Calculations on SrAlSnH in P3m1 with DFT-LDA yield a m_e* of 0.28 m_e. Calculations on S6Sn2Zr in R-3, No. 148 with HSE06+D3(BJ) yield a m_e* of 0.49 m_e. Calculations on ordered Ga0.5Al0.5S in P-6m2, No. 187 with rVV10 yield a m_e* of 0.61 m_e. With DFT (PBEsol), we obtain for LiScC in F-43m a m_e* of 0.73 m_e. Calculations on Li2SSnTe3Zn in Cm, No. 8 with optB88-vdW yield a m_e* of 0.21 m_e. Calculations on MoO6Zn3 in R-3, No. 148 with DFT-LDA yield a m_e* of 0.84 m_e. Calculations on Al2SiS in I-42d with WC yield a m_e* of 0.33 m_e. Calculations on Hf2S4Se2Sn in Cm, No. 8 with rVV10 yield a m_e* of 0.57 m_e. Calculations on chalcopyrite lithium gallium telluride in I-42d, No. 122 with DFT-LDA yield a m_e* of 0.45 m_e. With r2SCAN meta-GGA, we obtain for K2In2Si3GeO12 in P1 a m_e* of 0.42 m_e. With DFT (PBEsol), we obtain for AsBe2PSr in I4mm, No. 107 a m_e* of 0.60 m_e. Calculations on InMgNO in Pmc21, No. 26 with mBJ yield a m_e* of 0.27 m_e. With MN12-L, we obtain for Li4Mg3ZnAs4 in P-43m a m_e* of 0.33 m_e. With r2SCAN meta-GGA, we obtain for Ba2Ga4Te3Se5 in Pm a m_e* of 0.35 m_e. With mTASK, we obtain for Cs2HOCl in P21/m a m_e* of 0.69 m_e. Calculations on AgCu2Se4V in P-42m, No. 111 with r2SCAN meta-GGA (remark: doubtful) yield a m_e* of 2.03 m_e. With HISS, we obtain for Al3InO4 in Amm2 a m_e* of 0.88 m_e. Calculations on F6NO2P in Cmmm, No. 65 with DFT-LDA (remark: doubtful) yield a m_e* of 5.76 m_e. Calculations on ordered CuSn0.5Si0.5S2 in I-42m, No. 121 with r2SCAN meta-GGA yield a m_e* of 0.55 m_e. Calculations on N2OSr3Zn in P4/mmm, No. 123 with vdW-DF3-opt1 yield a m_e* of 0.54 m_e. With DFT (PBEsol), we obtain for H2IKS in Pmma, No. 51 a m_e* of 0.39 m_e. With HSE06 hybrid DFT, we obtain for Hg2MgTe3 in P3m1, No. 156 a m_e* of 0.05 m_e. With DFT-LDA, we obtain for AuCs5O2Se in P4/mmm, No. 123 a m_e* of 0.90 m_e. With DFT (PBEsol), we obtain for Fr2I5NbSe in I4mm, No. 107 a m_e* of 0.74 m_e.